Simulation summary

According to HSE06 on r²SCAN+rVV10 geometries, a free-standing (010) film of 6 cation layers cut from polar orthorhombic (Pca21) HfO2 (polar axis c, with 1 × (O replaced by 2 Cl) on each face per 26 Å² cell) (remark: this method missed its lab check; the k-mesh can miss a band edge) has an average bulk-referenced IP of the two surfaces of 9.70 eV.

According to r²SCAN+rVV10, a substrate-free ZrO2 film 5 cation layers thick, cut parallel to the (111) plane of the monoclinic P21/c crystal (Cl substituted for O at 2 Cl per O, 1 O replaced per 49 Å² on each face) (remark: not checked against measurements; the k-mesh can miss a band edge) has an E_vac − E_VBM at the surface with the higher E_vac of 7.92 eV, an IP (surface with the lower vacuum level) of 7.55 eV, an EA (higher-vacuum-level surface) of 4.28 eV, an electron affinity of the surface with the lower vacuum level of 3.91 eV and a calculated VBM–CBM gap (counting any surface states) of 3.6 eV.